{"formula": "Y2Al", "sg": "Pnma", "xc": "r2SCAN", "Y 4d orbital occupancy per atom": 2.0, "band center ε_4d − EF of occupied Y states [eV]": -1.46, "Al 3p orbital occupancy per atom": 2.5, "band center ε_3p − EF of occupied Al states [eV]": -1.72}